Simulation summary

Within PBE, monoclinic Al-Ni compound AlNi5 (C2/m, no. 12) is found to have an average distance d_avg from Al to the 12 nearest atoms of 2.512 Å and an average distance d_avg from Ni to the 12 nearest atoms of 2.509 Å.
orthorhombic Pt-Pd-Al-Zn compound PtPdAlZn (Fmmm, no. 69) was studied in PBEsol, where its average distance d_avg from Al to the 12 nearest atoms equals 2.716 Å.